DFT results

Zn3Ga (space group I4/mmm) by LDA -> mean atomic volume 14 Å³ per atom
HfTaZrSi$_{6}$ (space group P2) by PET-OMAD-S (machine-learned potential) -> mean atomic volume 15 Å³ per atom
SnHg$_{2}$ZnTe$_{4}$ (space group R3m) by r²SCAN -> mean atomic volume 36 Å³ per atom
Ti$_{10}$CdIn (space group C2/m), -1% strain applied along the [100] axis by r²SCAN+rVV10 -> mean density of states in a window of roughly ±0.4 eV centred on E$_{F}$ 1.215 states/eV per atom